DFT results

[Stillinger-Weber (force field)] zinc(II) selenide, (001) biaxial strain, ε = +2.4%: energy relative to the unstrained cell = 7.794 meV/atom, mean in-plane stress, positive in tension = 2.329 GPa
[SCAN] lithium iodide [No. 186], [112̄0]–[0001] shear strain: +3%: energy relative to the unstrained cell = 0.203 meV/atom, shear stress = 0.099 GPa
[PET-OMAD-S (machine-learned potential)] sudburyite (PdSb) [P63/mmc], +1% biaxial strain in the (0001) plane: energy relative to the unstrained cell = 1.798 meV/atom, mean in-plane stress, positive in tension = 1.413 GPa
[SevenNet-0 (machine-learned potential)] InBN2 [P-4m2], -1% biaxial strain in the (110) plane: energy relative to the unstrained cell = 1.616 meV/atom, mean in-plane stress, positive in tension = -2.525 GPa
[PBEsol] GaAlN₂ [No. 123], -1% [001] uniaxial strain: energy relative to the unstrained cell = 0.858 meV/atom, uniaxial stress, positive in tension = -3.051 GPa
[PBE] magnesium silicide [No. 225], under uniaxial strain of +2.4% in the [111] direction, other dimensions fixed: energy relative to the unstrained cell = 4.205 meV/atom, uniaxial stress, positive in tension = 2.505 GPa
[PBEsol] AlBN₂ [No. 160], (0001) in-plane biaxial strain of +1.6%, no out-of-plane cell relaxation: energy relative to the unstrained cell = 7.545 meV/atom, mean in-plane stress, positive in tension = 9.020 GPa
[PET-MAD-S 1.6 (machine-learned potential)] wurtzite InN [P63mc], -3% biaxial strain in the (0001) plane: energy relative to the unstrained cell = 23.87 meV/atom, mean in-plane stress, positive in tension = -8.461 GPa
[PBE+rVV10L] InBPSb [R3m], -1.5% biaxial strain in the (0001) plane: energy relative to the unstrained cell = 5.229 meV/atom, mean in-plane stress, positive in tension = -2.548 GPa
[GFN1-xTB (tight binding)] InAlPAs [No. 156], (0001) biaxial strain, ε = +0.75%: energy relative to the unstrained cell = 0.959 meV/atom, mean in-plane stress, positive in tension = 0.944 GPa
[r2SCAN] antiperovskite Na₃OCl, (001) biaxial strain, ε = +0.5%: energy relative to the unstrained cell = 0.265 meV/atom, mean in-plane stress, positive in tension = 0.455 GPa
[SevenNet-l3i5 (machine-learned potential)] Pt [Fm-3m], +3% biaxial strain in the (001) plane, other dimensions held: energy relative to the unstrained cell = 41.32 meV/atom, mean in-plane stress, positive in tension = 12.86 GPa
[WC] galena (lead(II) sulfide), (111) biaxial strain, ε = -1.5%: energy relative to the unstrained cell = 3.147 meV/atom, mean in-plane stress, positive in tension = -1.297 GPa
[revPBE] AlBNAs [R3m], -1% biaxial strain in the (0001) plane: energy relative to the unstrained cell = 3.096 meV/atom, mean in-plane stress, positive in tension = -3.850 GPa
[rev-vdW-DF2] Si₂GeSn [No. 25], (001) biaxial strain, ε = +2.25%: energy relative to the unstrained cell = 8.555 meV/atom, mean in-plane stress, positive in tension = 2.360 GPa
[GFN1-xTB (tight binding)] rock salt lead(II) selenide, -1% [001] uniaxial strain: energy relative to the unstrained cell = 2.381 meV/atom, uniaxial stress, positive in tension = -2.977 GPa
[PET-OMat-S+D3(BJ) (machine-learned potential)] SrMg₂Sb₂ [No. 164], (0001) in-plane biaxial strain of +2%, no out-of-plane cell relaxation: energy relative to the unstrained cell = 7.502 meV/atom, mean in-plane stress, positive in tension = 1.936 GPa
[r2SCAN] KTaO3 [Pm-3m], -3% uniaxial strain along [001]: energy relative to the unstrained cell = 17.79 meV/atom, uniaxial stress, positive in tension = -15.27 GPa
[MACE-MPA-0 (machine-learned potential)] tetragonal LaC2 [I4/mmm], +2% uniaxial strain along [110], other dimensions held: energy relative to the unstrained cell = 3.578 meV/atom, uniaxial stress, positive in tension = 3.214 GPa
[MEAM (force field)] palladium, +1.2% [001] uniaxial strain: energy relative to the unstrained cell = 0.556 meV/atom, uniaxial stress, positive in tension = 1.030 GPa
[PBEsol] indium [No. 139], (110) biaxial strain, ε = +1.5% (remark: doubtful): energy relative to the unstrained cell = 0.445 meV/atom
[PET-MAD-S 1.6 (machine-learned potential)] MgZnO₂ [No. 160], (0001) biaxial strain, ε = -0.75%: energy relative to the unstrained cell = 1.001 meV/atom, mean in-plane stress, positive in tension = -1.918 GPa
[r2SCAN] GaBAsSb [No. 160], (0001) in-plane biaxial strain of +2.4%, no out-of-plane cell relaxation: energy relative to the unstrained cell = 14.97 meV/atom, mean in-plane stress, positive in tension = 4.597 GPa
[SevenNet-l3i5+D3(BJ) (machine-learned potential)] 2H-tin(IV) sulfide, (0001) biaxial strain, ε = -1%: energy relative to the unstrained cell = 2.123 meV/atom, mean in-plane stress, positive in tension = -1.541 GPa
[PBE] Zn₂SSe [No. 156], (0001) biaxial strain, ε = +0.8%: energy relative to the unstrained cell = 0.852 meV/atom, mean in-plane stress, positive in tension = 1.025 GPa
[PET-MAD-S 1.6+D3(BJ) (machine-learned potential)] MgHgS₂ [No. 115], under uniaxial strain of -3% in the [001] direction, other dimensions fixed: energy relative to the unstrained cell = 4.382 meV/atom, uniaxial stress, positive in tension = -1.982 GPa
[PW91] rock salt strontium telluride, under uniaxial strain of -3% in the [001] direction, other dimensions fixed: energy relative to the unstrained cell = 9.496 meV/atom, uniaxial stress, positive in tension = -2.772 GPa
[Stillinger-Weber (force field)] zinc telluride, (001) biaxial strain, ε = -1.2%: energy relative to the unstrained cell = 1.766 meV/atom, mean in-plane stress, positive in tension = -0.838 GPa
[PBE+D4] lithium nitrate [No. 167], (0001) biaxial strain, ε = +0.8%: energy relative to the unstrained cell = 0.454 meV/atom, mean in-plane stress, positive in tension = 0.905 GPa
[PBE+D4] Sr2NH [R-3m], +2.4% uniaxial strain along [11-20]: energy relative to the unstrained cell = 3.160 meV/atom, uniaxial stress, positive in tension = 2.212 GPa
[LDA] wurtzite zinc sulphide, (0001) in-plane biaxial strain of +3%, no out-of-plane cell relaxation: energy relative to the unstrained cell = 19.01 meV/atom, mean in-plane stress, positive in tension = 5.333 GPa
[EDIP (force field)] 3C-SiC [F-43m], +1.5% biaxial strain in the (110) plane: energy relative to the unstrained cell = 7.096 meV/atom, mean in-plane stress, positive in tension = 7.194 GPa